First-principles data

1. hexagonal Laves phase NbFe2, shear strain of +2.25% between the [0001] and [1-100] directions: DFT (PBEsol) theoretical energy gap 0.00 eV
2. B4N3As [Amm2], on the lattice of B4N3P: vdW-DF-cx (remark: doubtful: the gap is so narrow that the bands may be crossed or inverted) theoretical minimum vertical band gap 0.274 eV
3. BaV2O6 [C222]: DFT (r2SCAN) largest local spin magnetic moment μ_spin 0.000 μ_B
4. NdLaS6, 2D slab: DFT (PBEsol) theoretical energy gap 0.00 eV
5. normal spinel MnGa2O4: revPBE largest local spin magnetic moment μ_spin 4.464 μ_B [experimental value: ordered moment = 3.6 μB (cubic, for Mn, 4.2 K)]
6. La2AuAgSb4 [P-4m2]: DFT (PBEsol) formation energy per atom -0.80 eV per atom
7. LiSbSe2 [P3m1]: TPSS harmonic mean of the directional hole effective masses 0.080 mₑ
8. Ni2Cu3Al [Pm], -1.2% biaxial strain in the (001) plane: DFT (PBE) theoretical energy gap 0.00 eV
9. tetragonal Cu2S, +1% [110] uniaxial strain: PBE0 theoretical energy gap 2.40 eV [experimental value: unstrained Cu2S (chalcocite, P21/c): band gap = 1.2 eV (direct)]
10. PdRu [P4/mmm]: DFT (PBE) c13 184.1 GPa, c33 325.7 GPa, c44 148.7 GPa, Voigt-Reuss-Hill Poisson ratio ν_VRH 0.295, aggregate compressional wave velocity V_P 5.721 km/s, aggregate shear-wave velocity V_S 3.085 km/s
11. In2Ga2AlSb5 [C2221]: PET-OMAD-S (machine-learned potential) mean atomic volume 31.0 A^3/atom
12. V3CrO8 [Cmmm]: optB86b-vdW N(E) within ~0.4 eV of E_F 0.462 states/eV per atom, DOS spin polarization near E_F 66.60 %, largest local spin magnetic moment μ_spin 2.402 μ_B
13. Nb: DFT (PBE) c44 15.09 GPa [experimental value: C44 = 28.7 GPa (single crystal, 300 K)]
14. Co7P5As2 [Cmc21]: DFT (PBE) unit cell dimension a 23.70 Å, lattice parameter b 5.955 Å, lattice constant c 4.964 Å
15. V2FeAu [P4/mmm], at 8 GPa: DFT (PBEsol) unit cell dimension a 3.092 Å, lattice constant c 5.390 Å, theoretical density 11.43 g/cc, mean NN distance 2.416 Å, minimum first-shell distance around Fe 2.460 Å, distance from iron to the furthest atom in its first coordination sphere 2.695 Å
16. 4H-SiC [P63mc]: GFN1-xTB (tight binding) ΔE (vs. R3m phase) -396.9 meV atom⁻¹